DFT results

Ta2VTe6 in C2/m by r²SCAN+rVV10 (remark: metallic, and in good metals electrons carry most of the heat) => bulk modulus divided by modulus of rigidity 1.61, longitudinal acoustic velocity 2.63 km s⁻¹, transverse sound velocity 1.53 km s⁻¹, average elastic wave velocity vm 1.70 km s⁻¹, Debye temperature 167 K, minimum lattice thermal conductivity κ_min 0.34 W/m·K
BaSrMgWO6 in F-43m by r²SCAN => bulk modulus divided by modulus of rigidity 1.61, longitudinal acoustic velocity 6.13 km s⁻¹, transverse sound velocity 3.58 km s⁻¹, average elastic wave velocity vm 3.97 km s⁻¹, Debye temperature 504 K, minimum lattice thermal conductivity κ_min 1.3 W/m·K